Relaxed structures from a DFT study of interstitial Au in In3AlAs4 (P-43m)

They can include metastable forms and reference structures, such as a clean host or a free molecule. Learned potentials proposed many of the starting structures, and made any amorphous part.

A periodic cell (Al6As24AuIn18, charge +3), relaxed in DD-RSH-CAM:
49
Lattice="-5.9727 -5.9727 5.9727 -5.9727 5.9727 5.9727 -5.9727 0 -11.9455" pbc="T T T"
As -7.409 1.364 -7.424
In -8.819 -2.765 -6.118
In -8.977 2.914 -6.017
Al -11.959 0.008 -5.91
Al -5.973 0.051 -5.935
As -10.763 -4.41 -4.733
As -13.353 -1.466 -4.531
As -7.332 -1.408 -4.505
As -10.479 1.401 -4.525
As -4.56 1.481 -4.534
In -11.849 3.058 -3.077
In -14.911 -0.034 -2.997
In -8.902 0.015 -2.985
In -3.034 -0.032 -3.012
In -11.982 -2.928 -2.867
In -5.853 2.956 -2.78
As -13.29 1.413 -1.485
As -10.41 -1.449 -1.445
As -4.553 -1.437 -1.427
As -7.4 1.417 -1.382
As -10.552 4.505 -1.338
In -8.924 -2.996 0.042
Al -11.781 -0.011 -0.013
Al -5.965 -0.03 0.013
In -8.932 2.956 0.067
Au -14.542 0.583 0.738
As -13.237 -1.553 1.334
As -4.556 1.406 1.432
As -7.389 4.547 1.449
As -7.371 -1.448 1.452
As -10.466 1.397 1.479
In -3.002 -0.023 2.947
In -5.997 -3.055 2.974
In -8.89 -0.018 3.013
In -11.901 2.95 2.996
In -5.974 2.963 2.979
In -14.679 -0.256 3.324
As -7.461 -4.556 4.501
As -4.641 -1.414 4.517
As -4.525 4.514 4.521
As -10.442 -1.377 4.63
As -13.275 1.444 4.639
As -7.365 1.425 4.574
Al -6.064 5.896 5.843
In -8.973 2.962 5.938
In -8.947 -3.022 6.005
Al -11.888 0 6.066
As -10.457 1.435 7.445
As -7.413 4.535 7.391
